Compound & Case & Method & Remark & ¹¹⁵In nuclear quadrupole coupling constant (C_Q) [MHz] & Quadrupole asymmetry parameter η \\
\hline
InGaZnO$_4$ (amorphous, quench rate = 3 K/ps) & In atom (bonded to 5 O; 3.65 Å from the defect) at an O vacancy (charge 0; the missing O was bonded to 1 Ga and 2 Zn; nearest metals Zn at 1.5 Å, Ga at 1.7 Å, Zn at 1.9 Å, Zn at 3.2 Å and Zn at 3.5 Å) & r2SCAN meta-GGA & such values missed their lab check, which had only other elements; a learned potential made the glass & 241 & 0.33 \\